| compound | space group | case | functional | remark | result |
|---|---|---|---|---|---|
| quartz (silica) | P3221 | Li–Ga complex (Li_i–Ga_Si), charge -1, spin 1/2, about C1 symmetry, nucleus: Ga with 4 O at 1.85 to 2.11 Å, part of the defect and with the most spin | HSE06 | this charge is never the stable one; the isotropic part lacks core polarization | smallest-magnitude principal value of the ⁶⁹Ga hyperfine tensor 4131 MHz; intermediate-magnitude principal value of the ⁶⁹Ga hyperfine tensor 4135 MHz; principal value of A(⁶⁹Ga) with the greatest magnitude 4305 MHz |
| Au_5/m-HfO2(-111) with 2.3 terminal OH/nm² and 2.3 bridging OH/nm² | - | most favorable stacked or standing-up configuration | r2SCAN+rVV10 | - | smallest Au-Au separation within the cluster 2.56 Å; shortest bond length to surface O 2.15 Å; qB(cluster) -0.23 e; total Hirshfeld spin moment of the cluster 0.7 μB; adhesion energy relative to the free cluster frozen in its supported geometry (positive = bound) 4.14 eV |